Computed values

Compound; Symmetry; Case; Functional; Remark; Result
Mg5ZnGa4; P4/mmm; (110) surface, 9.3 Å film; DFT (PBEsol); doubtful: the cells may differ in a second way, such as a distortion that only some of them made, so their differences needn't come from the stated change; work function 3.86 eV
Rh₂AgSi (rhodium silver silicide); P4/mmm, #123; silicon-site aluminum, 1 in 8; HISS; -; electronic DOS in a window of about ±0.4 eV centered on the Fermi energy 0.325 states/eV per atom
nickel metasilicate; C2/c, #15; neutral missing oxygen atom (site 3 of 3), 40-atom cell, from the pure elements; hybrid DFT (HSE06); -; defect formation energy 5.62 eV
V₂Al₂B (vanadium aluminum boride); Amm2, #38; -; DFT (LDA); -; electronic DOS in a window of about ±0.4 eV centered on the Fermi energy 0.643 states/eV per atom